Calculated properties

monoclinic AuTlCl₃ (C2/m, no. 12) was studied in r2SCAN+rVV10, where its average Bader volume per Tl atom equals 32.4 Å3, its average Bader volume per Au atom equals 23.0 Å3 and its average Bader volume per Cl atom equals 26.8 Å3.
orthorhombic Ce₂O₉As₂ (Cmce, no. 64) was studied in r2SCAN shifted to the HSE06 gap, where its refractive index n (λ → ∞) equals 1.87, its ε_∞ equals 3.49, its real part of the complex refractive index at 589 nm equals 1.93, its Δn (long-wavelength limit) equals 0.175, its birefringence Δn at 589 nm equals 0.195 and its V_d equals 17.
Within r2SCAN + SOC, tetragonal Fe₂FrF₆ (I4₁/amd, no. 141) is found to have a m_L(Fe) with spins along the c direction of 0.052 μB and an orbital moment μ_L of Fe for b-axis magnetisation of 0.025 μB.
monoclinic Cd₂CaRb₂S₄ (C2/m, no. 12) was studied in r2SCAN+rVV10, where its energy above the hull (EAH) equals 16 meV/atom, its cohesive energy (E_coh) equals 3.48 eV atom⁻¹ and its D_calc equals 3.88 g/cc.
Within r²SCAN, orthorhombic La₄Ge₂C (Cmce, no. 64) is found to have an electron occupation of the 5d subshell per lanthanum atom of 1.9, an electron occupation of the 4f subshell per lanthanum atom of 0.2, an occupied La 4f band centre relative to E_F of -1.14 eV, an electron occupation of the 4s subshell per germanium atom of 1.4, an occupied Ge 4s band centre relative to E_F of -7.47 eV and an electron occupation of the 4p subshell per germanium atom of 3.1.
orthorhombic CdHoFrSe₃ (Cmcm, no. 63) was studied in r2SCAN+rVV10, where its VB1–VB2 splitting equals 0.00 eV.
Tl2AsCl5 (I4mm) was studied in r2SCAN + SOC, where its hole-band spin splitting equals 0.00 meV, its spin-splitting energy ΔE (CB) equals 1 meV and its spin-splitting strength α in the conduction band equals 0.10 eV Å.
Within r2SCAN+rVV10, tetragonal CoY₅Te₄ (I4/m, no. 87) is found to have a CBM effective mass of 1.40 mₑ.